* BaCaZn (010) in C2/m, monoclinic, film thickness 8.9 Å: LDA electron work function 1.17 eV
* HfPd₄Al₃ (11-20) in R-3m, rhombohedral, film thickness 6.6 Å: PBEsol electron work function 4.49 eV
* LaRhGe, (11-20) film, about 8 Å thick (on the ordered crystal's own axes), with Si for the outermost Ge: PBEsol electron work function 3.87 eV
* Sc5RhGa4 in P4/mmm, (101) surface, 12.9 Å film: r2SCAN electron work function 3.47 eV
* Cd₂CuP₂O₈ (001) in P-1, triclinic, film thickness 13.0 Å: LDA (remark: doubtful) electron work function 6.12 eV
* MgLaSn in P4/nmm, (100) surface, 18.4 Å film: LDA electron work function 3.57 eV
* TaMo, (001)-oriented film, approximately 11 Å thick, {110} in cubic notation, with tungsten replacing the outermost tantalum: HSE06 electron work function 4.75 eV
* Ti₂VFe (110) in P4/mmm, tetragonal, film thickness 4.1 Å: HSE03 electron work function 4.12 eV
* UAs2 in Pnma, (010) surface, 7.6 Å film: PBEsol electron work function 4.05 eV
* BaAu₄As₂ (010) in C2/m, monoclinic, film thickness 13.2 Å: PBEsol (remark: doubtful: this method may have relaxed the cell to another structure than the given one) electron work function 4.34 eV
* LaAgZn₂ (001) in Pnma, orthorhombic, film thickness 10.2 Å: PBEsol electron work function 2.76 eV
* YHfP2 in R-3m, (11-20) surface, 7.6 Å film: HSE06 electron work function 3.61 eV
* UGe₃ (111) in Pm-3m, cubic, film thickness 9.6 Å: r2SCAN electron work function 4.08 eV
* TiGe2, (0001) film, about 11 Å thick, with V for the outermost Ti: HSE06 (remark: doubtful) electron work function 4.33 eV
* Ag₄SnSb (110) in P4/mmm, tetragonal, film thickness 10.5 Å: PBEsol electron work function 4.44 eV
* Ru₅Ni (10-10) in R32, rhombohedral, film thickness 4.0 Å: HSE06 electron work function 4.28 eV
* La₃Cu (110) in P4/mmm, tetragonal, film thickness 5.1 Å: LDA electron work function 2.98 eV
* B1 gallium(III) phosphide (001), film thickness 10.2 Å: PBEsol+D3(BJ) electron work function 4.73 eV [observed: GaP (F-43m): work function 4.7 eV]
* HfV3C4 in R-3m, (11-20) surface, 7.5 Å film: BLYP electron work function 3.27 eV
* Ti4GeC2Bi in P-6m2, (11-20) surface, 7.9 Å film: r2SCAN electron work function 3.83 eV
* Li₃OsO₄ (010) in C2/m, monoclinic, film thickness 4.3 Å: HSE06 (remark: not the ground state) electron work function 4.51 eV
* HfZrAsP (11-20) in P-6m2, hexagonal, film thickness 7.4 Å: r2SCAN electron work function 3.98 eV
* ScPtAgZn, (110)-oriented film, t ≈ 9 Å, outermost Ag atoms replaced with Cd: HSE06 electron work function 3.88 eV
* Ca₂Pd₆Ga (001) in C2/m, monoclinic, film thickness 17.6 Å: HSE06 electron work function 4.75 eV